* regular Ge-Ge bond decorated with 2 H near the Ge(001)/nitrided GeO₂ interface, 1.1 Å on the germanium side of interface no. 2: HISS (remark: one site in one model; one charge is only metastable; the passivant doesn't stay bonded at the defect; its depth differs with its charge; the same calculation in HSE06 missed its lab check) transition level above valence band of Ge (+4/+3) -0.20 eV, transition level above valence band of Ge (+4/+2) -1.35 eV, transition level above valence band of Ge (+3/+2) -2.51 eV